According to rVV10, orthorhombic CuGeO₃ (remark: not the ground state) has a magnetic moment per atom of 0.2 μ_B/atom.
According to PBEsol+SOC, MoWCo₃Pt₄ in Cm, monoclinic has a magnetic moment per atom of 0.3 μ_B/atom.
According to r²SCAN, lithium on the nickel site in Ru₂PtNiAl₄ in P4/mmm, tetragonal (sublattice concentration 1/4) has a N(E) within ~0.4 eV of EF of 0.268 states/eV per atom.
According to HSE12s, the (001) surface of LaNiCu2 in P-1 (6.0 Å film) (remark: doubtful: it includes the strain energy of another functional's geometry) has a surface energy of 1.1 J m⁻².
At the HSE level, the (010) surface of CaMg5Ag2 in Immm (4.3 Å film) shows a vacuum work function of 3.3 eV.
At the r²SCAN level, a neutral C vacancy in Sn3Ge4C in P3m1 (32-atom cell, from the pure elements) (remark: doubtful) shows a formation energy E_f of -2.1 eV.
According to r²SCAN, SnGe₄Si₇ in Cm, monoclinic has a unit-cell edge length a of 14.72 angstrom, a b lattice parameter of 3.942 angstrom and a length of lattice vector c of 9.459 angstrom.
At the r²SCAN level, a (010)-oriented surface of La₅AuSn₂ in Pbam, orthorhombic (12.8 Å thick) shows a mean NN distance of 3.127 angstrom, a vertical distance between the film's topmost and bottommost nuclei of 11.69 angstrom and a shortest interatomic distance d_min of 2.969 angstrom.
According to HSE, Fe₃AuO in Cmcm, orthorhombic has a N(E) within ~0.4 eV of EF of 0.222 states/eV per atom, a degree of spin polarisation around EF of -25.28 % and a highest spin moment of any atom of 3.513 Bohr magnetons.
According to WC, CaZnSe2 in Cmmm has a mean atomic volume of 30 A^3/atom.
At the GGA-PBEsol level, PtCdAg₃ in Cm, monoclinic shows a N(E) within ~0.4 eV of EF of 0.301 states/eV per atom and a ΔH_mix relative to PtAg₄ (I4/m) and PtCd₄ (I4/m) of -49.20 meV/atom.
According to r2SCAN+SOC, a (101)-oriented surface of Hf₂Ti₄In₂C in I4/mmm, tetragonal (14.7 Å thick) has a N(E) within ~0.2 eV of EF of 0.986 states/eV per atom.
At the r²SCAN level, Ta₂V₂C₃ in P1̄, triclinic shows a unit-cell edge length a of 3.067 angstrom, a b lattice parameter of 5.207 angstrom, a length of lattice vector c of 5.387 angstrom, a density of 10.47 g/cm^3, a mean NN distance of 2.062 angstrom and an average distance from V to its 4 nearest neighbors of 2.031 angstrom.
At the r²SCAN level, copper on the nickel site in V₇Ni in Im3̄m, cubic (sublattice concentration 1/4) shows a substitution energy of 0.8 eV.
According to MACE-MPA-0 (machine-learned potential), BaSrCo₄O₆ in C2/m, monoclinic (remark: doubtful: the cell and its end members may not have kept one structure) has a ΔH_mix relative to SrCo₂O₃ (Cmmm) and BaCo₂O₃ (Cmmm) of 8.278 meV/atom.
According to r²SCAN, a (001)-oriented surface of Mg₄YPt₂ in P4₂/mnm, tetragonal (8.9 Å thick) has a mean NN distance of 2.675 angstrom, a vertical distance between the film's topmost and bottommost nuclei of 6.732 angstrom and a shortest interatomic distance d_min of 2.587 angstrom.
According to vdW-DF3-opt2, Cs₂KRhF₆ in Fm3̄m, cubic has a calculated minimum direct band gap of 2.162 eV.
According to GGA-PBEsol, iron on the copper site (4-fold site) in Mn₃Cu₃Se₈ in R3̄m, rhombohedral (sublattice concentration 1/6) has a unit-cell edge length a of 7.060 angstrom, a length of lattice vector c of 17.93 angstrom, an average nearest-neighbor distance at the 4-coordinate dopant site of 2.288 angstrom and a change in cell volume per atom of -0.439 %.
At the r2SCAN+rVV10 level, zirconium on the vanadium site (next to 1 Rh and 13 V) in V₇Rh in I4/mmm, tetragonal (sublattice concentration 1/28) shows a N(E) within ~0.4 eV of EF of 1.002 states/eV per atom.
At the r2SCAN+rVV10 level, manganese on the ruthenium site in Ba₂MgRuO₆ in Fm3̄m, cubic (sublattice concentration 1/4) (remark: not the ground state) shows a N(E) within ~0.4 eV of EF of 0.402 states/eV per atom, a degree of spin polarisation around EF of 75.41 %, a net magnetic moment of the simulation cell (spin only) of 7 Bohr magnetons and a highest spin moment of any atom of 2.432 Bohr magnetons.
At the LDA level, a (110)-oriented surface of Cd₂OSe in Cmc2₁, orthorhombic (7.2 Å thick) (remark: doubtful: the cells may differ in a second way, such as a distortion that only some of them made, so their differences needn't come from the stated change) shows an E_vac − E_CBM of 4.7 eV.
According to HSE, a (110)-oriented surface of cubic Rb₃Bi (12.6 Å thick) has a calculated minimum direct band gap of 0.401 eV.
According to HSE03, a 2D sheet of Ti₂Sn₃SSe₉ in Cm, monoclinic (2-layer slab) (remark: doubtful) has a vacuum work function of 6.1 eV.
According to GGA-PBEsol, a neutral zinc interstitial in ordered Cd₀.₈Zn₀.₂Te in I4̄, tetragonal (30-atom cell, chemical potentials of the pure elements) has a formation energy E_f of 1.6 eV.
At the LDA level, MgCdHg₂Se₄ in I4̄2m, tetragonal (remark: doubtful: it includes the strain energy of another functional's geometry) shows a formation energy from the elements of -0.5 eV/atom.
At the r²SCAN level, a (001)-oriented surface of Ta₄In in I4/m, tetragonal (5.2 Å thick) shows a vacuum work function of 3.7 eV.
According to PET-OMat-S (machine-learned potential), a neutral Mn interstitial in YMnSi in Pnma (24-atom cell, from the pure elements) has a formation energy E_f of 1.8 eV.
According to GGA-PBEsol, a neutral aluminum antisite on the zirconium site (site 3 of 3) in Zr₃Ta₃Al₂C₄ in P3m1, trigonal (supercell of 36 atoms) has an average outward relaxation of the first-neighbor shell around the defect of -0.066 angstrom and a maximum change in position of a host atom of 0.072 angstrom.
According to HSE, LuF₃ in Pm3̄m, cubic has a unit-cell edge length a of 4.283 angstrom.
At the AM05 level, a (110) slab of RuCuZn₂ (with a thickness of about 8 Å) shows a calculated electronic band gap of 0.0 eV.
At the HSE level, RhCuAg₇ in Imm2, orthorhombic shows a mean atomic volume of 17 A^3/atom.
According to GGA-PBEsol, SnGe2SiO8 in P2/m has a formation energy from the elements of -1.9 eV/atom.